orthorhombic TiIr2NbO8 [Cmmm, #65], at p = 4 GPa by revPBE -> density of states within about 0.4 eV of the Fermi level 0.337 states/eV per atom
cubic BaPtP [P213, #198], lattice parameters set to BaPtAs values by PBEsol -> density of states within about 0.4 eV of the Fermi level 0.425 states/eV per atom
rhombohedral InB6Sb7 [R3m, #160] by RPBE -> density of states within about 0.4 eV of the Fermi level 0.199 states/eV per atom
trigonal Ge2Si9C [P3m1, #156], +1.6% equibiaxial strain in (0001), other strain components zero by PBEsol -> density of states within about 0.4 eV of the Fermi level 0.087 states/eV per atom, energy relative to the unstrained cell 6.527 meV/atom, mean in-plane stress, positive in tension 3.443 GPa
trigonal ZrTaC2 [P-3m1, #164] by WC -> density of states within about 0.4 eV of the Fermi level 0.259 states/eV per atom
hexagonal Mo3PtS8 [P-6m2, #187] by PBEsol -> density of states within about 0.4 eV of the Fermi level 0.250 states/eV per atom
Pt8GeSi7 [Cm] by PBEsol -> density of states within about 0.4 eV of the Fermi level 0.249 states/eV per atom
monoclinic HfTi3Si4 [P21/m, #11], +1.5% (001) biaxial strain by WC -> density of states within about 0.4 eV of the Fermi level 0.420 states/eV per atom